Task: estimate the HISS result for an O vacancy with one extra H atom near the interface between (001)-oriented bixbyite In2O3 and an amorphous Al2O3 overlayer (0.0 Å from interface 2 on the amorphous Al2O3 side) (remark: one site in one model; the passivant doesn't stay bonded at the defect; includes a wider rearrangement of the stack; its depth differs with its charge; the same calculation in HSE06 missed its lab check).
Answer: E(+3/+1) − E_V in bixbyite In2O3 2.98 eV